Calculated properties

Calculations on O vacancy with 2 added H atoms near the amorphous Al$_2$O$_3$/amorphous InGaZn$_4$O$_7$ interface (z = 2.2 Å into amorphous InGaZn$_4$O$_7$, with z = 0 at interface 1) with HSE06 (remark: one site in one model; a metastable level; the glass itself may hold the carrier; this method missed its lab check) yield an E(+1/0) − E$_V$, with E$_V$ of amorphous InGaZn$_4$O$_7$ of 0.72 eV.